[DFT-PBEsol] LuGaO₃ [C2/m, #12]: volume = 12.9 Å³/atom
[DFT-PBEsol] CuPt-ordered In₀.₅Ga₀.₅P [R3m, #160], -1.5% (0001) biaxial strain: harmonic mean of the directional hole effective masses = 0.175 m_e, energy difference ΔE with respect to the unstrained lattice = 5.099 meV atom⁻¹, average in-plane stress (tensile positive) = -2.415 GPa
[Stillinger-Weber (force field)] Hg2SSe [P3m1]: G_VRH = 21.28 GPa, Young's modulus (Voigt–Reuss–Hill average) = 57.04 GPa, stiffness matrix element C11 = 89.76 GPa, stiffness matrix element C12 = 46.86 GPa, stiffness matrix element C13 = 42.13 GPa, stiffness matrix element C33 = 93.52 GPa
[HSE06@PBE] ordered Sn₀.₂₅Si₀.₇₅O₂ [C2/m, #12]: computed band gap E_g = 5.47 eV
[DFT-r2SCAN] Zn4S3Se [P3m1]: volume = 20.4 Å³/atom
[DFT-HSE06] ordered Mg₀.₂₅Cd₀.₂₅Zn₀.₅O [Ima2, #46] (remark: doubtful: it includes the strain energy of another functional's geometry): ΔE vs. Pm order = -0.672 meV atom⁻¹
[HSEsol] ScAl₃C₃ [P6₃/mmc, #194], +2.25% equibiaxial strain in (0001), other strain components zero: computed minimum vertical band gap = 2.261 eV
[PET-OMat-S (machine-learned potential)] Ru₃Co₂Al₅ [C2/m, #12]: volume = 12.9 Å³/atom
[PBE+D3(BJ)] FeTaP₂I₂ [P-6m2, #187], +0.8% (0001) biaxial strain (remark: doubtful): energy difference ΔE with respect to the unstrained lattice = 1.390 meV atom⁻¹
[PBE+D3(BJ)] WSSe [P-6m2], P-6m2 order with 5% unlike pairs: crystal density = 8.771 g/cm^3, mean distance to the closest neighbouring atom = 2.462 angstrom, lattice parameter a = 3.215 angstrom, lattice parameter c = 24.95 angstrom
[DFT-PBE] W₃HfO₈ [P2/m, #10]: average nearest-neighbor distance at the 6-coordinate Hf site = 2.070 angstrom
[DFT-PBEsol] rock-salt TaC [Fm-3m], +0.75% biaxial strain in the (110) plane: average DOS within approximately ±0.2 eV of the Fermi level = 0.314 states/eV per atom, mean Fermi velocity ⟨v_F⟩ = 9.517 10⁵ m/s, average in-plane stress (tensile positive) = 4.819 GPa
[PBE+D3] cubic perovskite lanthanum aluminum oxide, -3% axial strain in the [110] direction: energy difference ΔE with respect to the unstrained lattice = 11.71 meV atom⁻¹, uniaxial stress σ (positive in tension) = -11.71 GPa
[DFT-PBE] NbTi₃O₈ [Pmm2, #25], +1.2% (010) biaxial strain: volume = 18.0 Å³/atom
[PET-OMat-S (machine-learned potential)] ordered Ga₀.₅Al₀.₅Sb [P3m1, #156]: softest optical mode frequency at q = 0 (negative if unstable) = 45.60 cm^-1
[DFT-PBE] YCr₆Ge₅Si [Cmcm, #63]: volume = 14.2 Å³/atom